DFT results

Calculations on a Ga atom (with a share of the trapped electrons; neighbours O at 1.91 and 1.98 Å; nearest metal Zn at 2.57 Å; 2.39 Å from the defect) at an O vacancy holding one H (charge -1; as H on metal; the missing O was bonded to 3 In and 1 Ga; nearest metals In at 2.1 Å, In at 2.3 Å, Ga at 2.4 Å, In at 2.6 Å and Ga at 3.7 Å) in am-InGaZnO4 with r²SCAN (remark: a learned potential made the glass; metals trap two of the electrons, and in HSE06 such forms are almost never as stable as charge +1) yield an excess s-electron population in the atomic sphere over that of the same atom in the absence of the defect of 0.32.
With r²SCAN, we obtain for a Ga atom (with a share of the trapped electrons; neighbours O at 1.83, 1.92 and 1.92 Å; nearest metal Zn at 2.57 Å; 4.31 Å from the defect) at interstitial H (charge -1; as a hydroxyl; nearest metals Zn at 2.4 Å, Zn at 2.5 Å, In at 2.7 Å, Zn at 2.8 Å and Zn at 3.3 Å) in amorphous phase of In-Ga-Zn-O with 1:1:2 cation stoichiometry (remark: a learned potential made the glass; metals trap two of the electrons, and in HSE06 such forms are almost never as stable as charge +1; includes a lasting rearrangement of the glass) an excess s-electron population in the atomic sphere over that of the same atom in the absence of the defect of 0.08.
Calculations on an In atom (with a share of the trapped electrons; neighbours O at 2.10, 2.16 and 2.35 Å; nearest metal Zn at 2.76 Å; 2.58 Å from the defect) at interstitial H (charge -1; as a hydroxyl; nearest metals Ga at 2.4 Å, Zn at 2.5 Å, Zn at 2.5 Å, In at 2.6 Å and Ga at 2.8 Å) in amorphous phase of In-Ga-Zn-O with 1:2:1 cation stoichiometry with r²SCAN (remark: a learned potential made the glass; metals trap two of the electrons, and in HSE06 such forms are almost never as stable as charge +1) yield an excess s-electron population in the atomic sphere over that of the same atom in the absence of the defect of 0.26.
Calculations on a Ga atom (with a share of the trapped electrons; neighbours O at 1.88, 1.96, 1.97 and 2.18 Å; nearest metal Ga at 2.41 Å; 3.43 Å from the defect) at interstitial H (charge -1; as a hydroxyl; nearest metals Ga at 2.2 Å, Ga at 2.7 Å, Ga at 3.0 Å, Ga at 3.2 Å and Ga at 3.3 Å) in amorphous Ga2O3 with r²SCAN (remark: a learned potential made the glass; metals trap two of the electrons, and in HSE06 such forms are almost never as stable as charge +1; includes a lasting rearrangement of the glass) yield an excess s-electron population in the atomic sphere over that of the same atom in the absence of the defect of 0.13.
With r²SCAN, we obtain for an In atom (with a share of the trapped electrons; neighbours O at 2.08, 2.19 and 2.37 Å; nearest metal Ga at 2.71 Å; 2.96 Å from the defect) at an O vacancy holding one H (charge -1; as H on metal; the missing O was bonded to 1 In and 2 Ga; nearest metals Ga at 1.8 Å, Ga at 2.0 Å, Ga at 2.8 Å, In at 3.0 Å and Zn at 3.3 Å) in amorphous phase of In-Ga-Zn-O with 1:3:2 cation stoichiometry (remark: a learned potential made the glass; metals trap two of the electrons, and in HSE06 such forms are almost never as stable as charge +1; includes a lasting rearrangement of the glass) an excess s-electron population in the atomic sphere over that of the same atom in the absence of the defect of 0.28.
Calculations on an In atom (with a share of the trapped electrons; neighbours O at 2.20, 2.21, 2.32 and 2.32 Å; nearest metal Zn at 2.87 Å; 1.9 Å from the defect) at an O vacancy (charge 0; the missing O was bonded to 1 In and 3 Zn; nearest metals Zn at 1.7 Å, In at 1.9 Å, Zn at 1.9 Å, Zn at 2.2 Å and Zn at 3.0 Å) in amorphous InZnO_x (In/Zn = 1/3) with r²SCAN (remark: a learned potential made the glass; it may ionize in a larger cell) yield an excess s-electron population in the atomic sphere over that of the same atom in the absence of the defect of 0.13.
Calculations on a Ga atom (with a share of the trapped electrons; neighbours O at 1.94, 2.00 and 2.02 Å; nearest metal Zn at 2.40 Å; 3.71 Å from the defect) at interstitial H (charge -1; as a hydroxyl; nearest metals Ga at 2.4 Å, Ga at 2.6 Å, Ga at 2.6 Å, Ga at 2.8 Å and Zn at 2.8 Å) in amorphous GaZnO_x (Ga/Zn = 5/1) with r²SCAN (remark: a learned potential made the glass; it may ionize in a larger cell; metals trap two of the electrons, and in HSE06 such forms are almost never as stable as charge +1; includes a lasting rearrangement of the glass) yield an excess s-electron population in the atomic sphere over that of the same atom in the absence of the defect of 0.22.
Calculations on an In atom (with a share of the trapped electrons; neighbours O at 2.14, 2.18, 2.18 and 2.35 Å; nearest metal In at 2.80 Å; 4.04 Å from the defect) at interstitial H (charge -1; as a hydroxyl; nearest metals In at 2.6 Å, In at 2.7 Å, Zn at 2.8 Å, Ga at 2.8 Å and Zn at 3.2 Å) in amorphous phase of In-Ga-Zn-O with 2:1:1 cation stoichiometry with r²SCAN (remark: a learned potential made the glass; it may ionize in a larger cell; metals trap two of the electrons, and in HSE06 such forms are almost never as stable as charge +1) yield an excess s-electron population in the atomic sphere over that of the same atom in the absence of the defect of 0.13.
With r²SCAN, we obtain for an In atom (with a share of the trapped electrons; neighbours O at 2.10, 2.21, 2.26 and 2.60 Å; nearest metal In at 2.86 Å; 4.55 Å from the defect) at interstitial H (charge -1; as a hydroxyl; nearest metals Zn at 2.4 Å, Zn at 2.5 Å, In at 2.6 Å, In at 2.6 Å and In at 3.1 Å) in amorphous phase of In-Ga-Zn-O with 5:1:6 cation stoichiometry (remark: a learned potential made the glass; it may ionize in a larger cell; metals trap two of the electrons, and in HSE06 such forms are almost never as stable as charge +1; includes a lasting rearrangement of the glass) an excess s-electron population in the atomic sphere over that of the same atom in the absence of the defect of 0.17.
With r²SCAN, we obtain for an In atom (with a share of the trapped electrons; neighbours O at 2.14, 2.15 and 2.17 Å; nearest metal Zn at 2.63 Å; 1.3 Å from the defect) at an O vacancy (charge 0; the missing O was bonded to 1 In and 3 Zn; nearest metals In at 1.3 Å, Zn at 1.7 Å, Zn at 2.4 Å, Zn at 2.6 Å and Zn at 3.5 Å) in amorphous InZnO_x (In/Zn = 1/2) (remark: a learned potential made the glass) an excess s-electron population in the atomic sphere over that of the same atom in the absence of the defect of 0.18.
With r²SCAN, we obtain for a Zn atom (with a share of the trapped electrons; neighbours O at 2.02, 2.05 and 2.12 Å; nearest metal Ga at 2.34 Å; 1.62 Å from the defect) at an O vacancy (charge 0; the missing O was bonded to 1 Ga and 2 Zn; nearest metals Ga at 1.5 Å, Zn at 1.6 Å, Zn at 2.6 Å, Ga at 2.9 Å and Zn at 3.7 Å) in amorphous In-Ga-Zn oxide (In:Ga:Zn = 1:3:6) (remark: a learned potential made the glass; includes a lasting rearrangement of the glass) an excess s-electron population in the atomic sphere over that of the same atom in the absence of the defect of 0.09.
Calculations on an In atom (with a share of the trapped electrons; neighbours O at 2.04, 2.06, 2.17 and 2.36 Å; nearest metal Ga at 2.66 Å; 1.77 Å from the defect) at an O vacancy (charge 0; the missing O was bonded to 3 In and 1 Ga; nearest metals Ga at 1.6 Å, In at 1.8 Å, In at 2.4 Å, In at 2.7 Å and In at 3.4 Å) in amorphous phase of In-Ga-Zn-O with 3:1:1 cation stoichiometry with r²SCAN (remark: a learned potential made the glass) yield an excess s-electron population in the atomic sphere over that of the same atom in the absence of the defect of 0.06.
With r²SCAN, we obtain for a Ga atom (with a share of the trapped electrons; neighbours O at 1.86, 1.91 and 1.96 Å; nearest metal In at 3.05 Å; 1.78 Å from the defect) at an O vacancy (charge 0; the missing O was bonded to 1 In and 2 Ga; nearest metals In at 1.7 Å, Ga at 1.8 Å, Ga at 2.5 Å, Ga at 3.3 Å and In at 3.4 Å) in amorphous InGaO_x (In/Ga = 2/1) (remark: a learned potential made the glass; includes a lasting rearrangement of the glass) an excess s-electron population in the atomic sphere over that of the same atom in the absence of the defect of 0.10.
With r²SCAN, we obtain for a Ga atom (with a share of the trapped electrons; neighbours O at 1.84, 1.89 and 1.92 Å; nearest metal In at 2.57 Å; 2.71 Å from the defect) at interstitial H (charge -1; as a hydroxyl; nearest metals In at 2.6 Å, Ga at 2.7 Å, In at 2.7 Å, In at 3.1 Å and Zn at 3.2 Å) in amorphous phase of In-Ga-Zn-O with 10:1:1 cation stoichiometry (remark: a learned potential made the glass; metals trap two of the electrons, and in HSE06 such forms are almost never as stable as charge +1; includes a lasting rearrangement of the glass) an excess s-electron population in the atomic sphere over that of the same atom in the absence of the defect of 0.08.